formula	symmetry	system	theory	remark	result
AlMeCl2 adsorbed on Si(100)-(2×1), with one OH and one H on each dimer, and every OH on the same side of the row	-	coverage 0.85 × 10¹⁴ cm⁻², molecular state	ωB97M-V//r²SCAN+rVV10	not checked against measurements; counts from the monomer, though the vapour can be largely dimers	E_slab+ads − E_slab − E_ads,free -1.89 eV
reaction Mo(C6H6)2* + O* → Mo(cyclo[CCHCHCHCHCH])(C6H6)* + OH* on Mo(110)	-	-	harmonic transition-state theory on optB88-vdW//rev-vdW-DF2	the same calculation in rev-vdW-DF2 missed its lab check on barriers	log10 k_fwd (s⁻¹ per site, unit coverages) at 200 °C -1.1; log10 k_fwd (s⁻¹ per site, unit coverages) at 300 °C 1.3; log10 k_fwd (s⁻¹ per site, unit coverages) at 400 °C 3.0; log10(k_rev/s⁻¹) at 300 °C, per site at unit coverages -19.1
tetragonal (P42/nmc) Hf0.5Zr0.5O2 with Er on 6.25% of the cation sites and compensating vacancies on 1.56% of the O sites	-	stress-free, one quasi-random Hf15Zr15Er2O63 cell	LDA	the same calculation in r2SCAN+rVV10 missed its lab check	tr(ε^S)/3 (static, relative) 38.6; ε_min^S (static, smallest principal value) 22.7; intermediate principal value of the clamped static dielectric tensor 43.7; highest principal static relative permittivity at constant strain 49.3
H-passivated Si(110)	-	reaction Cl(g) + H* → HCl(g) (abstraction by a radical) at a surface Si atom, 1.25 nm² supercell	rev-vdW-DF2//r²SCAN+rVV10	not checked against measurements	energy of the separated products relative to the separated reactants -1.14 eV; energy change from separated reactants to products still adsorbed on the surface -1.37 eV; energy of desorption of the gaseous product 0.24 eV
the gas-phase dissociative electron attachment e⁻ + YHCl2 → YCl2⁻ + H	-	-	B2GP-PLYP-D3(BJ)//ωB97X-D3(BJ)	not checked against measurements	thermodynamic threshold energy at 0 K 1.33 eV
α-cristobalite SiO₂(101) with a single-silanol density of 4.9 nm⁻²	-	reaction O-SiH3* + NH2 → O-SiH2* + NH3 (hydrogen abstraction by a radical; following O-H* + SiH3(NiPr2) → O-SiH3* + HNiPr2; the grafted Si is bonded to one O of the surface), cell area 1.63 nm²	r²SCAN+rVV10	no other adsorption site was searched	vibrational zero-point contribution to the adsorption energy ΔE_ads in the pre-reaction complex 0.08 eV
gaseous Mo(C11H14)(CO)3 (C11H14 has SMILES CC1Cc2ccccc2C1C)	-	from the crystal with space group P212121, 4 formula units per primitive cell, hypothetical packing copied from the Cr analogue	rev-vdW-DF2	-	dipole moment μ 7.05 D; average Mo–C bond length 2.234 Å
adsorbate-free W(110)	-	Cl atom (bonded to 3 W of the surface; one of 2 alike) of reacted AlCl3 (split into AlCl (on W) and 2 × Cl (on W)), surface coverage 0.88 nm⁻²	PBEsol ΔSCF on r²SCAN+rVV10 geometries	its lab check passed, but had no case like this; other products may be lower	binding energy E_b of the chlorine 2p3/2 level with respect to the Fermi energy after calibration to one experimental line 199.70 eV
amorphous InGaZnO4 (cooled at 270 K/ps)	-	O atom (bonded to 2 In and 2 Zn at 2.01 to 2.22 Å), defect-free, quenched sample 8	r²SCAN with semicore states	such values missed their lab check; a learned potential made the glass	nuclear quadrupole coupling constant C_Q of ¹⁷O 1.38 MHz
clean copper (111) surface	-	reaction Ru(EtCp)2 → C14H17Ru* + H* (by C-H scission; Ru(EtCp)2 = bis(ethylcyclopentadienyl)ruthenium) at a full inhibitor layer of ethanol (bound by EtOH → C2H5O* + ½ H2; 4.7 per nm²), surface cell area 1.48 nm²	rev-vdW-DF2//r²SCAN+rVV10	not checked against measurements; an unconfirmed saddle; the inhibitors move aside, over an unknown barrier	E_TS − E(separated reactants) 1.29 eV; E_a from the adsorbed state 1.79 eV; shift of the transition-state energy by the inhibitor, inhibited less uninhibited surface, each at its best site 0.95 eV
Σ3 (111)[1-10] symmetric tilt grain boundary in CsCl-type RhAl	-	-	PBEsol + Landauer transport	the same calculation in r2SCAN missed its lab check on pure metals' clean boundaries; may not be converged	Sharvin-corrected specific resistance 1.11 fΩ m²; mean electron reflection probability 32.3 %; G/A (Landauer) 0.2911 ×10¹⁵ S/m²
the gas-phase ion-pair formation e⁻ + HfF4(NH3) → HfF3(NH3)⁺ + F⁻ + e⁻	-	-	r²SCAN-D4//ωB97X-D3(BJ)	not checked against measurements	thermodynamic threshold energy at 0 K 9.58 eV
initially bare Al(110), after adsorbing 17.8 S per nm²	-	0.90 nm² cell	r²SCAN+rVV10	a rebuilt layer, which a real surface needn't reach; from a provisional projection	pre-modification mean ICOHP of intact back bonds to Al for lifted surface Al coordinated by 4 added S -2.10 eV; post-modification mean ICOHP of intact back-bonds to Al, for lifted surface Al bonded to 4 added S -0.29 eV
nitrogen dangling bond with two Ga and one Al back-bond neighbors near the interface between Al₂O₃ and Al₀.₂₅Ga₀.₇₅N(0001)	-	1.1 Å into the Al0.25Ga0.75N from interface 2, the N face, (000-1), of Al0.25Ga0.75N against Al2O3, total charge 0, reaction: N• + H2 → N-H + H	r2SCAN	one path at one site in one model; the start was held apart, and is no minimum; not checked against measurements	ΔE_rxn -0.53 eV
atomic Hf adsorbed on Hf/N-terminated HfN(100)	-	-	rev-vdW-DF2	the program warned about an electronic state	shortest Hf–N bond length between adsorbate and surface 2.07 Å; minimum Hf(ads)-Hf(surf) bond distance 3.08 Å
intermediate complex in the gas-phase oxidative addition reaction of RuCl₂(CO)₂ with H₂ yielding RuH₂Cl₂(CO)₂	-	on the singlet surface, new bonds made with the old ones still present	r²SCAN-D4//ωB97X-D3(BJ)	not checked against measurements	H_rel (298 K, separated reactants as zero) -17.8 kJ/mol
Ge dangling bond bonded to two Si atoms and one Ge atom near the interface between SiO₂ and fully relaxed Si₀.₇₅Ge₀.₂₅(001)	-	0.9 Å into the Si0.75Ge0.25 from interface 1, total charge +1, reaction: Ge-H + H on an anion → bare Ge + H2	HISS	one path at one site in one model; the reactants have a lower arrangement; the same calculation in HSE06 missed its lab check	forward activation energy 0.40 eV; ΔE_rxn -0.07 eV
interstitial Sr in amorphous Si₃N₄	-	E_F = E_g/2 above the VBM	PBEsol on r²SCAN geometries	not checked against measurements; a learned potential made the glass; no lower charge was tried; the guest binds to a flaw of the glass in some cells	stable charge state q 0.00 e
single Ru adatom at a type-A step edge (square microfacet) of Rh(111)	-	-	PBEsol	the same calculation in r2SCAN+rVV10 missed its lab check on barriers; functionals disagree on its spin	upper-terrace diffusion barrier (hopping) 0.283 eV; diffusion barrier for hopping along the lower step edge 0.884 eV; E_hop for descent over the step (from the upper edge) 0.851 eV; E_ES (hopping), descent saddle relative to terrace saddle 0.598 eV; descent saddle-point energy for the exchange mechanism, relative to the upper-edge adsorption site 0.264 eV; Ehrlich-Schwoebel (ES) barrier, exchange mechanism, as descent saddle minus terrace saddle 0.010 eV
C interstitial near the SiO₂/4H-SiC(112̄0) interface	-	4.7 Å from interface 1 in the amorphous SiO₂ layer, with 2 O and 1 Si nearest neighbors at charge +2 versus 1 O and 2 Si at charge -2	HISS	one site in one model; one charge is only metastable; not converged with the cell's size; the same calculation in HSE06 missed its lab check	defect level (-1/-2) above E_V of 4H-SiC 4.14 eV
gas-phase reaction WF6 + SiH(OSiH3)3 → W(Si(OSiH3)3)F5 + HF	-	second reactant: a molecular model of a hydride; surface modeled: silica	transition-state theory with Eckart tunneling on ωB97M-V//ωB97X-D3(BJ)	not checked against measurements	log10 of the high-pressure-limit rate constant (cm³ molecule⁻¹ s⁻¹) at 100 °C -44.4; log10 of the high-pressure-limit rate constant (cm³ molecule⁻¹ s⁻¹) at 200 °C -38.2; log10 of the high-pressure-limit rate constant (cm³ molecule⁻¹ s⁻¹) at 300 °C -34.1; log10 of the high-pressure-limit rate constant (cm³ molecule⁻¹ s⁻¹) at 400 °C -31.1
ZrO₂:Al,Ga (P21/c monoclinic), Al on 6.25% and Ga on 6.25% of cation sites, compensating vacancies on 3.12% of O sites	-	stress-free, Zr₂₈Al₂Ga₂O₆₂ SQS supercell, one configuration	r2SCAN	not checked against measurements	computed VBM–CBM gap (counting any defect levels) 4.16 eV
Ge2 Sc1	Cmcm	monocrystalline with (111) top facet, current flow along [101̄], zero surface specularity	r²SCAN + a Boltzmann size-effect model	not checked against measurements; its bulk resistivity comes from a calculation that missed its lab check	electrical resistivity as a 5 nm thin film at 295 K 25.3 μΩ cm; electrical resistivity as a 10 nm thin film at 295 K 20.8 μΩ cm; electrical resistivity as a 20 nm thin film at 295 K 18.5 μΩ cm
amorphous indium zinc oxide with an atomic In:Zn ratio of 1:2	-	O atom (bonded to 4 Zn; 3.82 Å from the defect) at interstitial H (charge -1; as a hydroxyl; nearest metals Zn at 2.3 Å, Zn at 2.6 Å, Zn at 2.6 Å, Zn at 2.6 Å and Zn at 2.7 Å)	r2SCAN	such values missed their lab check; a learned potential made the glass; it may ionize in a larger cell; metals trap two of the electrons, and in HSE06 such forms are almost never as stable as charge +1	nuclear quadrupole coupling constant C_Q of ¹⁷O 2.01 MHz; quadrupolar asymmetry parameter η_Q 0.37
CuInP₂S₆ single layer adopting the CuInP₂S₆-type lattice	-	under +1% biaxial strain, homogeneous polarization switching with fixed lattice constants	HSE06 on r²SCAN+rVV10 geometries	not checked against measurements; not at this method's own saddle	switching barrier 259.30 meV per 10-atom cell
amorphous HfO2 with 6.7 F per nm²	-	reaction aniline → NHPh* + H* (by N-H scission), 1.19 nm² cell	ωB97M-V//r²SCAN+rVV10	not checked against measurements; one patch of a glass that a learned potential made; the slab has a lower form	reaction energy from the separated reactants to the adsorbed products -0.42 eV
the reaction AlH(acac)* → AlH* + acac* on Ru(0001)	-	acac: acetylacetonate	RPBE//rev-vdW-DF2	-	E_TS − E_IS, with the adsorbed reactant as initial state 2.31 eV
AlN(0001) slab with its topmost Al atoms present as 75% Al–OH and 25% Al–H₂O	-	band of the O-H stretch of hydrogen-bonded OH2 bonded to Al (the highest in wavenumber of 6 such; one mode per cell), 1.0 nm² surface cell	PBEsol	not checked against measurements; the slab has an unscreened polarization field	infrared intensity I_⊥ (per cell, field perpendicular to the surface plane) 2.9 km/mol
the gas-phase dissociative ionization e⁻ + SiMe2F(NHSiMe3) → SiMe2F + NHSiMe3⁺ (rearranged) + 2 e⁻	-	-	ωB97M-V//ωB97X-D3(BJ)	not checked against measurements	thermodynamic threshold energy at 0 K 10.81 eV
a-Al₂O₃ on a-InGaZnO₄	-	model's 2 O atoms bonded to two Zn and one Ga in the amorphous InGaZnO4 in a stack	PBEsol on HSE06 geometries	atoms' shifts narrowly missed their lab check; one small model of the interface	mean O 1s chemical shift (initial state) from the average binding energy in the bulk-like region of the amorphous InGaZnO₄ -0.26 eV; minimum O 1s binding-energy shift in the initial-state approximation, referenced to the mean line inside the amorphous InGaZnO₄ layer -0.56 eV; highest initial-state O 1s CLS from the average line in the interior of the amorphous InGaZnO₄ 0.04 eV
an O vacancy with added F near the interface of amorphous HfO2 on amorphous In3GaZn2O8	-	0.1 Å into the amorphous HfO2 from interface 1	HISS	one site in one model; shallow levels aren't counted	charge state stable throughout the band gap of amorphous In₃GaZn₂O₈ 1 e
Al(CH₃)₃(a) → Al(CH₃)₂(a) + CH₃(a), θ-CuAl₂(001), Al termination	-	-	harmonic transition-state theory on rev-vdW-DF2	this method missed its lab check on barriers	log10 of the forward rate constant in s⁻¹ at 200 °C 9.7; log10 of the forward rate constant in s⁻¹ at 300 °C 10.0; log10 of the forward rate constant in s⁻¹ at 400 °C 10.2; log10(k_rev/s⁻¹) at 300 °C, per site at unit coverages 9.7; log10 of the reaction probability per incident gas molecule at 300 °C 0.0